amorphous gallium zinc oxide with an atomic Ga:Zn ratio of 5:1, H atom (neighbours Ga at 1.66 Å (which has 4 O), Ga at 1.87 Å (4 O); nearest O at 2.24 and 2.35 Å) at interstitial H (charge -1; as H on metal; nearest metals Ga at 1.7 Å, Ga at 1.9 Å, Ga at 2.7 Å, Ga at 3.3 Å and Ga at 3.4 Å) by HSE06 on r2SCAN geometries (remark: such values missed their lab check, which had only other elements; a learned potential made the glass; usually not the lowest form at this charge) → C_Q (e²qQ/h) of ²H 0.049 MHz, quadrupolar asymmetry 0.66
amorphous indium gallium oxide with an atomic In:Ga ratio of 1:2, In atom (bonded to 5 O; 2.97 Å from the defect) at an O vacancy holding two H (charge +2; as one H on metal and a hydroxyl; the missing O was bonded to 2 In and 1 Ga; nearest metals Ga at 1.9 Å, In at 2.3 Å, In at 2.4 Å, In at 3.4 Å and Ga at 3.5 Å) by r2SCAN (remark: not checked against measurements; a learned potential made the glass; includes a lasting rearrangement of the glass; without the cell's charged background, about 0.2 eV higher per unit of positive charge; with the core hole its sign may differ) → initial-state contribution to the In 1s binding energy shift from the average over In atoms in the defect-free film 0.10 eV, initial-state In 1s core-level shift (CLS) from the same atom's binding energy in the pristine structure -0.05 eV
bare w-ZnO(10-10), B atom (in BCl2; bonded to 2 Cl, and to O of the surface) of reacted BCl3 (split into BCl2 (on O and Zn) and Cl (on Zn)), coverage 0.75 per nm² by r2SCAN ΔSCF on r2SCAN+rVV10 geometries (remark: its lab check passed, but had no case like this; other products may be lower; less sure, as electrons probably drifted into a level that the hole pulls down) → B 1s binding energy (referenced to the vacuum level of the adsorbate-free surface, calibrated to one measured line) 198.50 eV
product complex (PC) for the ligand exchange Ru(CH₃)Cl₃(g) + Al(CH₃)₃(g) → Ru(CH₃)₂Cl₂(g) + Al(CH₃)₂Cl(g), singlet by ωB97X-D3(BJ) → d(Cl–Al) of the additional bond between the reactants 2.33 Å, MBO of the extra Cl–Al bond between the two reactants 0.52, Hirshfeld charge of the first reactant fragment -0.03 e
the reaction Ru(chd)(CO)3* → Ru(chd)(CO)2* + CO* on Ru(10-15) precovered with 5.9 O per nm², 1.69 nm² cell, chd: 1,3-cyclohexadiene by r2SCAN+rVV10//rev-vdW-DF2 (remark: the same calculation in rev-vdW-DF2 missed its lab check on clean surfaces' barriers; the layer rearranges into a higher form than its reference, and a lower one may exist; the search may have missed a lower arrangement of the layer) → apparent activation energy relative to the gas-phase reactant -2.93 eV
zinc-blende boron phosphide (F-43m, #216), substitutional silver on the boron site (Ag_B) by HSE06 → emission FWHM at 300 K for hole capture in charge state -1 0.23 eV
an extra Sb atom in amorphous SiBCN with 8% H, charge +3, Fermi level at mid-gap, mean over cells' lowest sites by r2SCAN+rVV10 on r2SCAN geometries (remark: not checked against measurements; the glass is a bond-switching model; the guest binds to a flaw of the glass in some cells; the glass settled further in some cells) → solution energy relative to bulk Sb 3.17 eV, formation energy with μ_Sb set to the energy of an isolated Sb atom 0.38 eV
bilayer of GaSe-type In2SSe (S-In-In-Se from the bottom) in AbbA BccB stacking, sites lettered from the bottom, anions in capitals by r2SCAN+rVV10 (remark: not checked against measurements) → Δφ (electrostatic potential in vacuum, above minus below) 323.7 mV, sheet density of electrons donated by the lower layer to the upper layer 0.96 ×10¹² cm⁻²
[Cu(NH₂OH)₃(H₂O)₃]²⁺(aq) + e⁻ ⇌ [Cu(NH₂OH)₃]⁺(aq) + 3 H₂O, ligand, in any protonation state: hydroxylamine by ωB97M-V/SMD//B3LYP-D4 with no outer waters and a literature proton hydration energy (remark: this method missed its lab check; the method's mean absolute error on like measurements is 0.49 V) → E°_red (vs. SHE) 0.66 V
wurtzite Zn0.67Mg0.33O with S on 2.08% of the anion sites, stress-free, one quasi-random Zn32Mg16O47S cell, uniform polarization reversal through the layered hexagonal structure by r2SCAN+rVV10 (remark: this method missed its lab check; real films switch at far lower fields) → intrinsic E_c from the steepest slope of the path (forward) 12.4 MV/cm, E_c (intrinsic, max. path slope, backward) 11.4 MV/cm
amorphous indium gallium oxide with an atomic In:Ga ratio of 1:1, O atom (bonded to 2 In and 1 Ga; to 2 In and 2 Ga without the defect; 3.74 Å from the defect) at interstitial H (charge -1; as H on metal; nearest metals In at 1.8 Å, In at 2.0 Å, Ga at 3.1 Å, Ga at 3.5 Å and Ga at 3.7 Å) by HSE06 on r2SCAN geometries (remark: such values missed their lab check; a learned potential made the glass; usually not the lowest form at this charge) → ¹⁷O C_Q 4.86 MHz
Ta_Ru at the Σ3 (111)[1-10] STGB in CsCl-type RuAl, one solute atom per 0.62 nm² by RPBE (remark: not checked against measurements; the fracture surfaces are metastable) → solute-induced change in the work of separation per solute atom in the Rice-Wang model, lowest-energy site on either fracture surface (negative = embrittling) -1.20 eV
Co substituting for Si at the Σ11 (113)[1-10] symmetric tilt grain boundary in fluorite NiSi2, one solute atom per 0.72 nm² by PBEsol (remark: not checked against measurements) → minimum segregation energy over all sites, relative to a substitutional site in bulk NiSi₂ (negative if bound) -0.16 eV
antiferrodistortive strontium titanium oxide, substitutional tungsten on the titanium site (W_Ti), net spin 0 μB at charge +2 and 1 μB at charge +1 by DD-r2SCAN (remark: depends on the cell's size; may include a distortion of the host itself; such values missed their lab check) → vertical defect-to-conduction-band transition energy, initial charge +1 1.16 eV, E_em for hole capture at q = +1 (vertical, if radiative) 2.60 eV
gas-phase ligand-exchange reaction HfI₄ + BCl₃ → HfClI₃ + BCl₂I by PW6B95-D3(BJ)//ωB97X-D3(BJ) (remark: not checked against measurements) → heat of reaction ΔH at 298 K 15.0 kJ/mol
amorphous In-Zn oxide (In:Zn = 5:1), O atom (bonded to 3 In and 1 Zn at 2.12 to 2.35 Å), defect-free, quenched sample 4 by HSE06 on r2SCAN geometries (remark: such values missed their lab check; a learned potential made the glass) → ¹⁷O C_Q -3.48 MHz
freestanding (001)-oriented antipolar Pbca Hf₀.₅Zr₀.₅O₂ thin film with a thickness of 6 cation layers, indexed on a 10.0 × 5.2 × 5.1 Å cell, Hf and Zr in alternate planes, bare, doped with 2 N for O and 1 O vacancy per 53 Å² cell, dopants in the outermost cation layer by PBEsol on r2SCAN+rVV10 geometries (remark: not checked against measurements; includes a lasting rearrangement of the host) → dopant solution energy referenced to NH₃ (taken up) and H₂O (released) 2.234 eV per N, vacuum-level offset of the doped film minus that of the undoped film (dopant-side face relative to the opposite face) 0.28 eV
TiN(111) with a mixed O/OH termination (O:OH = 2:1) filling all sites of the next N layer, surface O atom (bonded to 3 Ti, and to Ti of the adsorbate; level with the adsorbate-free surface's top heavy atom; one of 3 alike) beside the adsorbed product of the step O-H* + TiCl4 → O-TiCl3* + HCl, coverage 1.08 per nm² by r2SCAN on r2SCAN+rVV10 geometries (remark: an idealized termination; the product may have lower forms) → Bader charge on O in the ground state -1.28 e, final-state Bader charge of O, including the core-hole charge -0.84 e
the reaction cyclo[C(CH2O)CHCHCHCH]* → cyclo[C(CHO)CHCHCHCH]* + H* on Pt(111) by optB88-vdW//rev-vdW-DF2 (remark: the same calculation in rev-vdW-DF2 missed its lab check) → activation energy from the adsorbed reactant 0.40 eV
amorphous HfO2 on amorphous SiO2, O atom (bonded to 1 O at 1.44 Å and 2 Hf at 2.14 Å; 2.5 Å from the defect's centre; 1.0 Å into the amorphous HfO2 from the interface) at interstitial O (charge 0; 0.7 Å into the amorphous SiO2 from the interface) in a stack by r2SCAN ΔSCF on HSE06 geometries (remark: atoms' shifts narrowly missed their lab check; one small model of the interface; includes a wider rearrangement of the stack; atoms move off their sites) → O 1s core-level shift (CLS) referenced to the same atom in the defect-free cell 1.67 eV
B1 magnesia, substitutional cobalt on the magnesium site (Co_Mg), charge -1, spin 1, about Oh symmetry, nucleus: O with 5 Mg at 2.01 to 2.08 Å and 1 Co at 2.21 Å, 2.21 Å from the atom with the most spin, mean of 6 alike by r2SCAN on HSE06 geometries (remark: in a test radical the isotropic part was over 25% off the all-electron value) → isotropic ¹⁷O hyperfine constant A_iso -16.7 MHz, uniaxial hyperfine constant b of the oxygen-17 nucleus (A∥ = a + 2b) -2.71 MHz
freestanding ZrO₂ membrane with (101) faces and 6 cation layers, derived from the tetragonal P42/nmc polymorph, indexed on a 3.6 × 3.6 × 5.2 Å cell, bare, doped with 1 Sn for Zr per 45 Å² cell, dopants in the second cation layer by r2SCAN+rVV10 (remark: this method missed its lab check) → segregation energy from the film's middle (negative if favorable) -0.030 eV per Sn
hexagonal lanthanum(III) oxide (P-3m1, #164), zirconium–fluorine complex (Zr_La–F_O), charge -1, spin 1/2, on the O site with 6 La at a mean 2.73 Å, about C1 symmetry, nucleus: Zr with 5 O at 2.05 to 2.20 Å, part of the defect, 4.22 Å from the atom with the most spin by HSE06 (remark: the cell is far too small for this state) → ⁹¹Zr quadrupole coupling constant C_Q -71.1 MHz, η_EFG 0.28, spin density integrated over the atom's Voronoi cell 0.001 electrons, integrated p spin density inside the atomic PAW sphere 0.001 electrons, atomic d spin population ρ_d (PAW sphere) -0.002 electrons
gaseous CrS2, name: chromium disulfide by binary-encounter-Bethe (BEB) theory on G0W0 levels//ωB97X-D3(BJ) (remark: not checked against measurements; spin-contaminated) → σ_ion (total, electron impact, 70 eV) 11.9 Å², σ_ion (total, electron impact, 100 eV) 11.4 Å², σ_ion (total, electron impact, 200 eV) 8.90 Å², σ_ion (total, electron impact, 500 eV) 5.22 Å², σ_ion (total, electron impact, 1000 eV) 3.17 Å²